First-principles data

amorphous InGaZnO<sub>4</sub> generated with a cooling rate of 3 K/ps, O atom (neighbours Ga at 1.85 Å (which has 4 O), Ga at 1.88 Å (5 O), Zn at 1.94 Å (4 O)), undefected host, quenched structure no. 1; HSE06 ΔSCF on r2SCAN geometries (remark: not checked against measurements; a learned potential made the glass); O 1s binding energy relative to the average for oxygen in the defect-free film: 0.56 eV
non-crystalline In-Zn oxide of metal composition In:Zn = 1:3, O atom (of a hydroxyl; neighbours Zn at 1.98 Å (which has 4 O), In at 2.17 Å (5 O), Zn at 2.33 Å (5 O); H at 0.996 Å; 1.0 Å from the defect) at interstitial H (charge +1; as a hydroxyl; nearest metals Zn at 2.5 Å, In at 2.6 Å, Zn at 2.6 Å, Zn at 2.6 Å and Zn at 2.6 Å); LAK ΔSCF on r2SCAN geometries (remark: a learned potential made the glass; without the cell's charged background, about 0.2 eV higher per unit of positive charge); O 1s binding energy relative to the average for oxygen in the defect-free film: 1.92 eV